Calculated properties

CH3OH* → CH2OH* + H* on Mo(110) already carrying 7.1 × 10¹⁴ CO/cm², 1.12 nm² cell / harmonic transition-state theory on r2SCAN+rVV10//rev-vdW-DF2 (remark: the same calculation in rev-vdW-DF2 missed its lab check on clean surfaces' barriers) / log10 of the forward rate constant in s⁻¹ (200 °C) 6.2 / log10 of the forward rate constant in s⁻¹ (300 °C) 7.2 / log10 of the forward rate constant in s⁻¹ (400 °C) 8.0 / log10 of the backward rate constant in s⁻¹ (300 °C, per site at unit coverages) 5.2
niobium phosphide (NbP) in I41md, freestanding (112) thin film (t = 1.09 nm), 10 atomic layers, unlike faces with the top one Nb-terminated, with 3.4 Cl atoms/nm² adsorbed in an ordered layer on the top face, 300 K, current along [11-1] / PBEsol on rescaled r2SCAN geometries (remark: not checked against measurements; functionals differ widely on its moments) / ballistic conductance per width 2.74 G₀/nm / ballistic conductance per cross-sectional area 0.195 ×10¹⁵ S/m² / ratio to the bulk's ballistic conductance per area 5.08 / ratio to the bulk's conductivity (at the same constant relaxation time) 3.00 / ratio to the clean film's ballistic conductance (along the same crystal direction) 1.15
[WO(C6H4O2)(C6H5O2)2] in water, octahedral, singlet, ligand bound by 4 phenolic O and 1 phenolic OH, protonated at coordinated phenolic O and phenolic O; ligand, in any protonation state: catecholate / ωB97M-V/SMD//B3LYP-D4 with 12 explicit outer waters / total intrinsic atomic orbital charge on the outer waters 0.08 e
wurtzite AlN in P63mc, Hf on Al's site next to interstitial H, charge +1, spin 1/2, about Cs symmetry, nucleus: Al with 4 N at 1.88 to 1.90 Å, 4.06 Å from the atom with the most spin / r2SCAN on HSE06 geometries (remark: this charge is never the stable one) / quadrupole coupling eQVzz/h of ²⁷Al 3.06 MHz / net spin on the atom (in its Voronoi cell) 0.009 electrons
amorphous In-Ga-Zn-O (In:Ga:Zn = 1:4:1), O atom (bonded to 1 In and 2 Ga; 2.83 Å from the defect) (the lower in coupling of 2 such) at interstitial H (charge -1; as H on metal; nearest metals Ga at 1.6 Å, Zn at 2.7 Å, Ga at 3.1 Å, Ga at 3.2 Å and Zn at 3.3 Å) / DFT-r2SCAN (remark: such values missed their lab check; a learned potential made the glass; usually not the lowest form at this charge) / quadrupole coupling C_Q of ¹⁷O 2.90 MHz / field-gradient asymmetry η 0.86
amorphous indium-zinc oxide (1:1 In:Zn), O atom (bonded to 3 In and 1 Zn; 3.92 Å from the defect) at interstitial H (charge +1; as a hydroxyl; nearest metals Zn at 2.2 Å, In at 2.6 Å, In at 2.7 Å, In at 2.7 Å and In at 2.9 Å) / DFT-r2SCAN (remark: not checked against measurements; a learned potential made the glass; without the cell's charged background, about 0.2 eV higher per unit of positive charge; with the core hole its sign may differ) / initial-state O 1s binding-energy shift (relative to its element's mean in the defect-free film) 0.36 eV / initial-state O 1s binding-energy shift (relative to the same atom without the defect) 0.17 eV
gaseous Ta(NEt)H3, name: (ethylimido)trihydridotantalum / G0W0@ωB97X-D3(BJ)//ωB97X-D3(BJ) (remark: not checked against measurements) / binding energy of occupied level 7 (counted from the highest, with levels of like energy grouped) 15.3 eV / binding energy of occupied level 8 (counted from the highest, with levels of like energy grouped) 16.0 eV / binding energy of occupied level 9 (counted from the highest, with levels of like energy grouped) 19.6 eV / binding energy of occupied level 10 (counted from the highest, with levels of like energy grouped) 22.9 eV / binding energy of occupied level 11 (counted from the highest, with levels of like energy grouped) 26.3 eV
tantalum nitride (TaN) in P-6m2, freestanding (0001) thin film (t = 1.3 nm), 9 atomic layers, both faces Ta-terminated, with 6.7 F atoms/nm² adsorbed in an ordered layer on the top face, 300 K, current along [1-100] / DFT-r2SCAN (remark: not checked against measurements; a slightly lower magnetic state may exist; for the clean film: magnetic here, unlike the bulk, perhaps spuriously; for the clean film: functionals differ widely on its moments; for the clean film: not relaxed again in its lowest spin state; for the clean film: another spin state competes) / ratio to the clean film's ballistic conductance (along the same crystal direction) 0.833
Cl-terminated Ge(001)-(2×1), reaction P(SiH3)3(g) + Cl* → P(SiH3)2* + SiH3Cl(g) (exchange with a surface group; the two bonds swap partners) at a surface Ge atom, 2.56 nm² cell / r2SCAN+rVV10 / zero-point correction to the transition-state energy (relative to the separated reactants) 0.08 eV / zero-point correction to the reaction energy (from the separated reactants to the separated products) 0.04 eV
otherwise H-covered Si(110), band of the symmetric C-H stretch of CH3 bonded to Si (one mode per cell) at the reacting site after the step SiH3CH3(g) → SiH3* + CH3* (at two bonded surface atoms (bare Si and bare Si)), 1.3 nm² cell / r2SCAN+rVV10 (remark: the product may have lower forms) / harmonic wavenumber 3016 cm-1 / anharmonic wavenumber (Morse estimate) 2887 cm-1 / harmonic wavenumber with D in place of H 2164 cm-1
surface reaction Si2H6(ads) → 2 SiH3(ads) on Ni/Si-terminated NiSi(111) with 1.7 CH2CHCH2 per nm² coadsorbed, 1.16 nm² cell / optB88-vdW//rev-vdW-DF2 (remark: not checked against measurements; an adsorbed state may be short-lived; it may split as it lands) / reaction energy (each species adsorbed separately) -1.35 eV
non-crystalline Ga2O3, Ga atom (bonded to 4 O; to 5 O without the defect; 2.46 Å from the defect) at interstitial H (charge -1; as H on metal; nearest metals Ga at 1.5 Å, Ga at 2.5 Å, Ga at 2.8 Å, Ga at 3.0 Å and Ga at 3.2 Å) / DFT-r2SCAN (remark: not checked against measurements; a learned potential made the glass; usually not the lowest form at this charge; includes a lasting rearrangement of the glass; without the cell's charged background, about 0.2 eV higher per unit of positive charge; with the core hole its sign may differ) / initial-state Ga 1s binding-energy shift (relative to its element's mean in the defect-free film) 0.50 eV / initial-state Ga 1s binding-energy shift (relative to the same atom without the defect) 0.26 eV
product complex of the gas-phase protolysis Ru(C2H5)Cp(CO)2 + PH3 → Ru(C2H5)(PH2)(CO)2 + CpH, singlet / r2SCAN-D4//ωB97X-D3(BJ) (remark: not checked against measurements) / enthalpy at 298 K relative to the separated reactants 72.6 kJ/mol
ordered Hf0.5Zr0.5O2 in Pc, F–Si defect pair (F_{O}–Si_{Hf}), polar orthorhombic phase, Hf and Zr in alternate (001) planes, charge +1, at a 3-fold site of O, C1 symmetry, local vibrational mode: the highest of 3 / DFT-r2SCAN (remark: its lab check passed, but had no case like this) / isotope shift of the harmonic wavenumber (³⁰Si in place of ²⁸Si at the defect's Si) -14.6 cm-1 / isotope shift of the harmonic wavenumber (¹⁸O in place of ¹⁶O at an O 1.62 Å from the defect's Si) -17.8 cm-1
niobium trialuminide (NbAl3) in I4/mmm, Ga diffusing by the vacancy mechanism, on Al's site, paired with a vacancy of Al / PBEsol on r2SCAN geometries (remark: not checked against measurements; activation energies built on it missed their lab check) / migration barrier (within the (001) plane) 0.95 eV / upper bound on the migration barrier (in all three dimensions) 1.18 eV / top of the highest hop in which the guest moves (above the lowest guest-vacancy pair) 0.82 eV
rhombohedral lanthanum aluminate in R-3c, Ag interstitial (Ag_{i}) / DFT-HSE06 (remark: a lower state may be missing; less sure for a partly filled d or f shell; r2SCAN misplaces the host's 4f levels; the host's gap may be too narrow; this method missed its lab check) / transition level above valence band (+3/+2) 0.97 eV / transition level below conduction band (+3/+2) 4.51 eV / transition level above valence band (+2/+1) 1.58 eV / transition level below conduction band (+2/+1) 3.90 eV